Fe3CoB2 (iron cobalt boride) (Fmm2) | MACE-MPA-0 (machine-learned potential) | Voigt–Reuss–Hill shear modulus: 152.2 GPa | aggregate Young's modulus Y (VRH): 374.9 GPa | highest Gamma-point phonon wavenumber of the calculated cell: 526.9 cm⁻¹ | ΔE_mix vs. I4/mcm Fe2B and I4/mcm Co2B: -12.68 meV atom⁻¹ | Poisson's ratio νH in the Hill approximation: 0.232 | polycrystalline longitudinal sound velocity: 7.522 km/s
HfNbTi3C5 (hafnium niobium titanium carbide) (I4mm) | SevenNet-0 (machine-learned potential) | Voigt–Reuss–Hill shear modulus: 150.2 GPa | aggregate Young's modulus Y (VRH): 380.4 GPa | C11: 457.7 GPa | C12: 227.8 GPa | C13: 121.4 GPa | C33: 585.3 GPa
Ta-Rh-Co-Zn compound TaRhCoZn (I-4m2) | PET-OMat-S (machine-learned potential) | Voigt–Reuss–Hill shear modulus: 73.14 GPa | aggregate Young's modulus Y (VRH): 196.4 GPa | C11: 266.8 GPa | C12: 164.0 GPa | C13: 187.1 GPa | C33: 261.0 GPa
Sc-Li-Al compound Sc2LiAl2 (P4/mbm) | PET-OMAD-S (machine-learned potential) | Voigt–Reuss–Hill shear modulus: 22.17 GPa | aggregate Young's modulus Y (VRH): 58.53 GPa | C11: 55.77 GPa | C12: 48.40 GPa | C13: 50.93 GPa | C33: 95.21 GPa
W-Pd compound WPd7 (I4/mmm) | PET-OMat-S (machine-learned potential) | Voigt–Reuss–Hill shear modulus: 69.14 GPa | aggregate Young's modulus Y (VRH): 183.6 GPa | C11: 243.7 GPa | C12: 143.5 GPa | C13: 148.2 GPa | C33: 231.9 GPa
Nb5IrRh4 (P4/mmm) | SevenNet-0 (machine-learned potential) | Voigt–Reuss–Hill shear modulus: 43.31 GPa | aggregate Young's modulus Y (VRH): 122.2 GPa | C11: 257.5 GPa | C12: 191.9 GPa | C13: 214.4 GPa | C33: 329.6 GPa
Mg2CuInS4 (I-42m) | PET-OMat-S (machine-learned potential) | Voigt–Reuss–Hill shear modulus: 22.37 GPa | aggregate Young's modulus Y (VRH): 59.64 GPa | C11: 77.27 GPa | C12: 51.40 GPa | C13: 50.63 GPa | C33: 76.68 GPa
YBO2Se (Cmc2_1) | SevenNet-0 (machine-learned potential) | Voigt–Reuss–Hill shear modulus: 16.39 GPa | aggregate Young's modulus Y (VRH): 44.31 GPa | Poisson's ratio νH in the Hill approximation: 0.352 | polycrystalline longitudinal sound velocity: 4.528 km/s | S-wave velocity of the polycrystalline material: 2.165 km/s | elastic Debye temperature θD: 267.0 K
CaPb2SnTeS3 (Pm) | DFT (PBEsol) | Voigt–Reuss–Hill shear modulus: 25.00 GPa | aggregate Young's modulus Y (VRH): 63.72 GPa | highest Gamma-point phonon wavenumber of the calculated cell: 232.2 cm⁻¹ | ΔE_mix vs. P2/m CaPb2SnTe4 and P2/m CaPb2SnS4: 25.66 meV atom⁻¹ | Poisson's ratio νH in the Hill approximation: 0.275 | polycrystalline longitudinal sound velocity: 3.603 km/s
Co3PdNi (Cmcm) | EAM (force field) | Voigt–Reuss–Hill shear modulus: 54.45 GPa | aggregate Young's modulus Y (VRH): 147.6 GPa | Poisson's ratio νH in the Hill approximation: 0.355 | polycrystalline longitudinal sound velocity: 5.056 km/s | S-wave velocity of the polycrystalline material: 2.397 km/s | elastic Debye temperature θD: 350.9 K
ordered AlSb0.5P0.5 (P-4m2) | B3LYP+SOC | Voigt–Reuss–Hill shear modulus: 41.88 GPa | aggregate Young's modulus Y (VRH): 103.1 GPa | Poisson's ratio νH in the Hill approximation: 0.231 | polycrystalline longitudinal sound velocity: 5.945 km/s | S-wave velocity of the polycrystalline material: 3.516 km/s | elastic Debye temperature θD: 394.8 K
Co-Ga-Al compound Co6GaAl5 (Cmmm) | MACE-MPA-0 (machine-learned potential) | Voigt–Reuss–Hill shear modulus: 109.9 GPa | aggregate Young's modulus Y (VRH): 276.1 GPa | Poisson's ratio νH in the Hill approximation: 0.256 | polycrystalline longitudinal sound velocity: 7.107 km/s | S-wave velocity of the polycrystalline material: 4.069 km/s | elastic Debye temperature θD: 593.9 K
BZrN2Cl (I-4m2) | PET-MAD-S 1.6 (machine-learned potential) | Voigt–Reuss–Hill shear modulus: 34.35 GPa | aggregate Young's modulus Y (VRH): 95.55 GPa | C11: 172.4 GPa | C12: 142.0 GPa | C13: 95.52 GPa | C33: 319.1 GPa
Ba3InO (Pm-3m) | MACE-MPA-0 (machine-learned potential) | Voigt–Reuss–Hill shear modulus: 18.65 GPa | aggregate Young's modulus Y (VRH): 46.75 GPa | C11: 53.19 GPa | C12: 20.77 GPa | C44: 20.48 GPa | Poisson's ratio νH in the Hill approximation: 0.253
Li4CuCl5 (lithium copper chloride) (R3m) | DFT (PBEsol) | Voigt–Reuss–Hill shear modulus: 8.77 GPa | aggregate Young's modulus Y (VRH): 24.03 GPa | C11: 47.72 GPa | C12: 26.51 GPa
Mg3Lu2ScN3O3 (C2/m) | HSE06 hybrid DFT | Voigt–Reuss–Hill shear modulus: 135.4 GPa | aggregate Young's modulus Y (VRH): 322.9 GPa | ΔE_mix vs. P4/mmm MgScNO and P4/mmm MgLuNO: 9.638 meV atom⁻¹ | Poisson's ratio νH in the Hill approximation: 0.193 | polycrystalline longitudinal sound velocity: 7.268 km/s | S-wave velocity of the polycrystalline material: 4.484 km/s